First-principles data

[r²SCAN on HSE06 geometries] monoclinic hafnium(IV) oxide (P21/c, #14), silicon–aluminum complex (Si_Hf–Al_Hf), charge 0, spin 1/2, about C1 symmetry, nucleus: O with 4 Hf at 2.14 to 2.32 Å, 2.49 Å from the atom with the most spin (remark: a lower, rearranged state exists; in a test radical the isotropic part was over 25% off the all-electron value): Fermi contact hyperfine coupling a_iso of ¹⁷O = -16.6 MHz, electron–nuclear dipolar coupling constant T for ¹⁷O (A∥ = A_iso + 2T) = -8.26 MHz
[hybrid DFT (HSE06)] monoclinic ZrO2 (P21/c), C on O's site next to Y on Zr's site, charge +2, spin 1/2, on the O site with 3 Zr at a mean 2.09 Å, about C1 symmetry, nucleus: O with 1 C at 1.40 Å and 3 Zr at 2.24 to 2.57 Å, 1.4 Å from the atom with the most spin: Fermi contact hyperfine coupling a_iso of ¹⁷O = -8.89 MHz, electron–nuclear dipolar coupling constant T for ¹⁷O (A∥ = A_iso + 2T) = -13.7 MHz, eQV_zz/h at the ¹⁷O nucleus = -7.56 MHz, EFG asymmetry parameter η = 0.60, ∫(ρ↑ − ρ↓) dV over the atom's Voronoi cell = 0.086 electrons, s-projected spin magnetization within the atom's PAW sphere = 0.001 electrons
[r²SCAN on HSE06 geometries] α-Al2O3 (R-3c), La on Al's site next to Y on Al's site, charge +2, spin 1, about C1 symmetry, nucleus: O with 4 Al at 1.86 to 1.99 Å, 2.55 Å from the atom with the most spin (remark: in a test radical the isotropic part was over 25% off the all-electron value): Fermi contact hyperfine coupling a_iso of ¹⁷O = -3.46 MHz, electron–nuclear dipolar coupling constant T for ¹⁷O (A∥ = A_iso + 2T) = -4.03 MHz